Simulation summary

crystal & space group & case & functional & remark & result & observed \\
\hline
CaGa2C2 & P2/m & - & DFT (PBE) & - & energy of formation 0.49 eV per atom & - \\
Pb2SSe & R-3m & - & rSCAN & - & volume 27.8 Å³ per atom & - \\
A15 Mo3Os & - & (001) biaxial strain, ε_∥ = +2.4%, ε_⊥ = 0 & DFT (PBE) & - & theoretical band gap 0.00 eV & unstrained Mo3Os (A15, Pm-3n): band gap 0 eV (a metal, no gap) \\
rocksalt lead selenide & - & -2% isotropic strain within the (111) plane & GFN1-xTB (tight binding) & - & energy relative to the unstrained cell 5.381 meV/atom; mean in-plane stress, positive in tension -1.647 GPa & - \\
rocksalt strontium selenide & - & - & r2SCAN meta-GGA & - & lattice constant a 6.277 Å; density 4.473 g/cm³; mean distance to the nearest neighbour 3.139 Å; shortest distance from Se to its first shell of neighbours 3.139 Å; longest distance from Se to its first shell of neighbours 3.139 Å & a = 6.246 Å (rock salt), density 4.54 g/cm³ \\
mohite (dicopper tin trisulfide) & - & -1.2% isotropic strain within the (001) plane & r2SCAN meta-GGA & - & longest distance from Cu to its first shell of neighbours 2.313 Å; strain normal to the (001) plane 0.943 % & - \\
klockmannite copper(II) selenide & - & +1.6% strain applied along the [0001] axis & DFT (PBEsol) & - & lattice constant a 3.960 Å; lattice constant c 17.48 Å; density 5.981 g/cm³; mean distance to the nearest neighbour 2.354 Å; shortest distance from Cu to its first shell of neighbours 2.286 Å; longest distance from Cu to its first shell of neighbours 2.469 Å & unstrained CuSe (P63/mmc): density 6 g/cm³; unstrained CuSe (hexagonal, P63/mmc): a = 3.94, c = 17.26 Å \\
LiMg2 & P63/mmc & -2% strain applied along the [0001] axis & MEAM (force field) & - & volume 21.4 Å³ per atom & - \\
Tb5Mn15B4 & P4/mmm & - & DFT (PBE) & - & energy of formation 0.09 eV per atom & - \\
PbBiGaTe4 & I-4m2 & - & AM05 & doubtful: it includes the strain energy of another functional's geometry & energy of formation -0.07 eV per atom & - \\
AgAlPt3O8 & R3m & - & MACE-MPA-0+D3(BJ) (machine-learned potential) & - & shear modulus (Hill average) 23.23 GPa; Young's modulus (Hill average) 66.27 GPa; elastic constant C11 236.6 GPa; elastic constant C12 129.9 GPa; elastic constant C13 101.9 GPa; elastic constant C33 214.7 GPa & - \\
SnGeO4 & Cmmm & - & DFT-LDA & - & theoretical band gap 1.26 eV & - \\